α-As2Te3, gallium-on-arsenic substitution, on the 4i site with 6 Te neighbours at a mean 2.88 Å; r²SCAN+rVV10 with HSE06 band edges (remark: a further charge may be stable; this method missed its lab check); only stable charge state q: 0.00 e
interstitial O in amorphous InGaZnO4 (cooling rate of 270 × 10¹² K/s), charge 0, as a peroxide ion, with O bonded to Ga at 1.84 Å, Zn at 2.01 Å, and O bonded to In at 2.13 Å; DFT (r2SCAN) (remark: a learned potential made the glass); distance between the two bonded oxygen atoms: 1.513 Å; maximum harmonic wavenumber ν̃_max of the defect atoms, host held fixed: 834 cm^-1; mean Bader atomic charge QB of the specified O atoms: -0.71 e
diamond-cubic Ge in Fd-3m, magnesium interstitial defect, charge +2, no free-carrier scattering, 1e20 defects/cm³; HSE06 (partly with r²SCAN force constants) + T-matrix and Boltzmann transport (remark: the same calculation in r2SCAN missed its lab check on dopants that give free carriers); lattice thermal conductivity κL at 200 K: 80.3 W m-1 K-1; lattice thermal conductivity κL at 400 K: 40.1 W m-1 K-1; lattice thermal conductivity κL at 600 K: 26.9 W m-1 K-1
monoclinic Ga2O3, carbon interstitial defect, charge +4, Cs symmetry; RPBE at r²SCAN's lattice (remark: further local modes may be missing); mean separation of the defect's carbon atom from 3 neighbouring oxygen atoms: 1.304 Å
interstitial hydrogen in amorphous indium gallium zinc oxide (In:Ga:Zn = 3:1:2), mean over sites; HISS (remark: a learned potential made the glass; not checked against measurements; in r2SCAN it would probably ionise first at some sites); lowest elementary-step migration energy of metal-bound H to another metal, charge -1: 0.91 eV
the reaction CH3CCHC(CH3)O* → CH3CCHCCH3* + O* on Al/Sc-terminated Al3Sc(111); RPBE//rev-vdW-DF2 (remark: not checked against measurements); reaction energy for separately adsorbed reactants and products: -1.49 eV
a-Si3N4 surface bearing 4.3 NH2 groups and 4.3 NH groups per nm², reaction Mo(CO)6 → MoC6O6(NH2)* (in which the surface's Si-N bond parts, with what it took from the surface in brackets) at a full inhibitor layer of butanal (bound by butanal → C4H8O*; 0.9 per nm²), 1.16 nm² cell, gas at 10 Pa; transition-state theory on HSE06-D3(BJ)//r²SCAN+rVV10 (remark: not checked against measurements; from a constrained structure, not a true saddle; its edge-sharing tetrahedra may be unusually reactive; one patch of a glass that a learned potential made; the product can fall back, so it assumes a further step that takes 1 s; the slab has a lower form; with estimated vibrations); log10 of the net turnover frequency in s⁻¹ at 150 °C, neglecting competing reactions: -10.3; log10 of the net turnover frequency in s⁻¹ at 250 °C, neglecting competing reactions: -8.5; log10 of the net turnover frequency in s⁻¹ at 350 °C, neglecting competing reactions: -8.4
aqueous conversion of [CeCl2(H2O)6]²⁺ (square antiprismatic, singlet) to [CeCl2(H2O)7]²⁺ (tricapped trigonal prismatic, singlet), balanced by liquid water; ωB97M-V/SMD//B3LYP-D4 with no outer waters (remark: not checked against measurements); standard free energy change ΔG° at 25 °C: 8.7 kJ mol⁻¹
gaseous Nb(NtBu)Et3; PBE0-D3(BJ); total dipole moment: 0.59 D; E(HOMO): -6.71 eV; calculated H-L gap: 5.92 eV; ZPE: 831.3 kJ mol⁻¹; standard-state entropy at 298 K: 605 J/(mol K); strongest IR band position (harmonic): 1327 cm^-1
pristine NiSi(010) in the Pnma setting with b as the smallest lattice parameter, Cl atom (in Cl3Ta; bonded to Ta) of reacted TaCl5 (split into Cl3Ta (on Ni and Si) and 2 × Cl (on Si)), coverage 0.89 per nm²; r²SCAN on r²SCAN+rVV10 geometries (remark: the thin slab distorts; the surface is metastable, as it has a lower form; other products may be lower); ground-state partial charge on Cl from Bader analysis: -0.50 e; q_Bader(Cl) with the core hole (hole charge included): 0.04 e; screening electrons gained by the adsorbate with the core hole (Bader count, which overstates charge transfer): 0.82
the gas-phase dissociative ionization e⁻ + In(EtCp)Me2 → InMe2⁺ + EtCp + 2 e⁻; r²SCAN-D4//ωB97X-D3(BJ) (remark: not checked against measurements); thermodynamic threshold energy at 0 K: 8.26 eV
polar o-ZrO2 with 6.25% of the cations replaced by Y and 1.56% of the O sites left vacant as compensation, (111) film at 0% biaxial strain, one quasi-random Zr30Y2O63 cell, single domain, axis 1 the long one and 3 along the polarization as counted from fluorite; DFT-LDA (remark: not checked against measurements); piezoelectric tensor element e33: -1.55 C/m²; piezoelectric tensor element e31: -0.67 C/m²; piezoelectric tensor element e32: -1.58 C/m²; piezoelectric tensor element e15: -0.07 C/m²; piezoelectric tensor element e24: 0.79 C/m²